AlGaPSb (No. 156) (under biaxial strain of +3% in the (0001) plane) was studied in GGA-PBEsol, where its elastic strain energy equals 16.66 meV atom⁻¹ and its average in-plane stress (tensile positive) equals 3.653 GPa. ScAlIn2O6 (R3) (+1.2% biaxial strain in the (10-10) plane) was studied in r²SCAN, where its elastic strain energy equals 2.840 meV atom⁻¹ and its average in-plane stress (tensile positive) equals 3.655 GPa. Within GGA-PBEsol, MgZn4CdO6 (P3m1) (+1.6% biaxial strain in the (0001) plane) (remark: doubtful: it includes the strain energy of another functional's geometry) is found to have an elastic strain energy of 9.307 meV atom⁻¹. AlGa₂N₃ (No. 156) (under biaxial strain of -1% in the (112̄0) plane) was studied in PET-OMAD-S (machine-learned potential), where its elastic strain energy equals 2.652 meV atom⁻¹ and its average in-plane stress (tensile positive) equals -3.796 GPa.